The Fe_Co defect in PtCoMn6 (P4/mmm) (1 of 4 replaced) was studied in r²SCAN, where its average DOS within approximately ±0.4 eV of the Fermi level equals 0.624 states/eV per atom, its degree of spin polarisation around E_F equals -49.45 %, its cell spin magnetic moment equals 103.7 Bohr magnetons and its largest atomic spin magnetic moment equals 4.030 Bohr magnetons.

Within HISS, the Ga_Al defect (site 1 of 2) in Al3Mn (I4/mmm) (1 of 27 replaced) is found to have an average DOS within approximately ±0.4 eV of the Fermi level of 0.327 states/eV per atom, a degree of spin polarisation around E_F of -3.88 %, a cell spin magnetic moment of 28.65 Bohr magnetons and a largest atomic spin magnetic moment of 3.781 Bohr magnetons.

Within r²SCAN, Al6ZnMgEu2 (C222) is found to have an average DOS within approximately ±0.4 eV of the Fermi level of 1.160 states/eV per atom, a degree of spin polarisation around E_F of 78.17 %, a G_H of 41.59 GPa, an aggregate Young's modulus Y (VRH) of 100.7 GPa, an ω_max(Γ) of the simulation cell of 388.5 cm-1 and a largest atomic spin magnetic moment of 6.897 Bohr magnetons.

The neutral N_i defect in Al3Ta4 (P6/mmm) (simulation box of 28 atoms) was studied in optB88-vdW, where its average DOS within approximately ±0.4 eV of the Fermi level equals 0.667 states/eV per atom.

The neutral Mo_S defect (site 4 of 8) in MoNb2ZrS8 (P3m1) (simulation box of 36 atoms) was studied in HSE06 (remark: doubtful: a label or description may not fit the structure that was computed), where its average DOS within approximately ±0.4 eV of the Fermi level equals 0.218 states/eV per atom, its degree of spin polarisation around E_F equals 29.90 %, its cell spin magnetic moment equals 1.52 Bohr magnetons and its largest atomic spin magnetic moment equals 1.990 Bohr magnetons.

Within HISS, ScSrAs (P4/nmm) is found to have an average DOS within approximately ±0.4 eV of the Fermi level of 0.503 states/eV per atom.

Within SG4, a neutral Mg-on-In antisite (site 4 of 5) in MgIn12Sn3 (P4/mmm) (32-atom cell) is found to have an average DOS within approximately ±0.4 eV of the Fermi level of 0.452 states/eV per atom.

The neutral Zr_Fe defect (next to 4 Fe and 6 Ga) in Ga7Fe5Zr (Cm) (simulation box of 26 atoms) was studied in PBEsol, where its average DOS within approximately ±0.4 eV of the Fermi level equals 0.638 states/eV per atom, its degree of spin polarisation around E_F equals -21.39 %, its cell spin magnetic moment equals 12.03 Bohr magnetons and its largest atomic spin magnetic moment equals 1.855 Bohr magnetons.

The Ag_Mg defect in Pd2YMg (P4/mmm) (1 of 8 replaced) was studied in PBEsol, where its average DOS within approximately ±0.4 eV of the Fermi level equals 0.405 states/eV per atom.

In6Pt4Ba (I-42m) was studied in HSE06, where its average DOS within approximately ±0.4 eV of the Fermi level equals 0.292 states/eV per atom.

Within GAM, the neutral V_Ni defect (site 2 of 3) in Ga6Ni5 (C2/m) (simulation box of 33 atoms) is found to have an average DOS within approximately ±0.4 eV of the Fermi level of 0.415 states/eV per atom.

Within HSE06, Pt3NiNb8 (C2/m) is found to have an average DOS within approximately ±0.4 eV of the Fermi level of 0.623 states/eV per atom and an energy of mixing ΔE_mix (reference states: Nb2Pt and Nb2Ni, both in space group Fmmm) of -4.916 meV per atom.

ZrHf2Co6Si6 (C2/m) was studied in SG4, where its average DOS within approximately ±0.4 eV of the Fermi level equals 0.553 states/eV per atom.

Within r2SCAN+D3(BJ), a neutral Bi-on-Se antisite in Bi4Se2S (R-3m) (28-atom cell) is found to have an average DOS within approximately ±0.4 eV of the Fermi level of 0.198 states/eV per atom.

A neutral Cu vacancy in NiCuSn2 (Pmma) (32-atom cell) was studied in vdW-DF2, where its average DOS within approximately ±0.4 eV of the Fermi level equals 0.487 states/eV per atom.

Within HSE06, AuPdV2Ti4 (Pm) is found to have an average DOS within approximately ±0.4 eV of the Fermi level of 0.579 states/eV per atom.

Within TPSS, skutterudite RhP3 is found to have an average DOS within approximately ±0.4 eV of the Fermi level of 0.134 states/eV per atom.

Within vdW-DF-C09, Ru substituting for Fe in Zr2Nb3Fe (R-3m) (1 in 4) is found to have an average DOS within approximately ±0.4 eV of the Fermi level of 0.944 states/eV per atom.

The Zn_Al defect (next to 6 Al, 2 Mo, 2 Rh and 2 W) in Al5RhMoW (P4/mmm) (1 of 20 replaced) was studied in r2SCAN+SOC, where its average DOS within approximately ±0.4 eV of the Fermi level equals 0.604 states/eV per atom.

layered perovskite Sr2MoO4 (I4/mmm) was studied in PBEsol, where its average DOS within approximately ±0.4 eV of the Fermi level equals 0.361 states/eV per atom.

Within r²SCAN, Y2Pt4Ga3Si (C222) is found to have an average DOS within approximately ±0.4 eV of the Fermi level of 0.395 states/eV per atom.

Zn6Sc4SiGe (Fmm2) was studied in PBEsol, where its average DOS within approximately ±0.4 eV of the Fermi level equals 0.547 states/eV per atom and its ω_max(Γ) of the simulation cell equals 336.0 cm-1.

The Re_Mn defect in B2 PdMn (Pm-3m) (1 of 16 replaced) was studied in PBEsol, where its average DOS within approximately ±0.4 eV of the Fermi level equals 0.686 states/eV per atom, its degree of spin polarisation around E_F equals 0.23 % and its largest atomic spin magnetic moment equals 3.902 Bohr magnetons.

The neutral V_Ag defect (9-fold site) in Al7Ag4Ca3 (P-1) (simulation box of 28 atoms) was studied in HSE06, where its average DOS within approximately ±0.4 eV of the Fermi level equals 0.303 states/eV per atom.

Within PBEsol, AlGa4Pd3Y2 (P-4m2) (remark: doubtful: it relaxed to a cell whose proportions differ from the given one's by over 8%) is found to have an average DOS within approximately ±0.4 eV of the Fermi level of 0.518 states/eV per atom.

S substituting for Te in AuCu2GeTe4 (I-42m) (1 in 16) was studied in r²SCAN, where its average DOS within approximately ±0.4 eV of the Fermi level equals 0.424 states/eV per atom.

YAlSi (I41md) was studied in HSE06, where its average DOS within approximately ±0.4 eV of the Fermi level equals 0.167 states/eV per atom.

The neutral V_S defect (site 1 of 6) in Ge3Bi2S6 (R3m) (simulation box of 33 atoms) was studied in r2SCAN+rVV10, where its average DOS within approximately ±0.4 eV of the Fermi level equals 0.209 states/eV per atom.

hexagonal InNi3 was studied in r2SCAN+rVV10, where its average DOS within approximately ±0.4 eV of the Fermi level equals 0.832 states/eV per atom, its degree of spin polarisation around E_F equals -42.74 % and its largest atomic spin magnetic moment equals 0.306 Bohr magnetons.

The Ni_Co defect in Pd2Pt9Co (P4/mmm) (1 of 4 replaced) was studied in r²SCAN (remark: not the ground state), where its average DOS within approximately ±0.4 eV of the Fermi level equals 1.228 states/eV per atom, its degree of spin polarisation around E_F equals -12.09 % and its largest atomic spin magnetic moment equals 2.330 Bohr magnetons.

PtTiY (P-62m) was studied in rev-vdW-DF2, where its average DOS within approximately ±0.4 eV of the Fermi level equals 1.078 states/eV per atom.

A neutral Rh vacancy (site 3 of 3) in La2MnRh4Ge3 (P-4m2) (30-atom cell) was studied in r²SCAN (remark: not the ground state), where its average DOS within approximately ±0.4 eV of the Fermi level equals 0.545 states/eV per atom, its degree of spin polarisation around E_F equals -6.45 %, its cell spin magnetic moment equals 11.99 Bohr magnetons and its largest atomic spin magnetic moment equals 4.093 Bohr magnetons.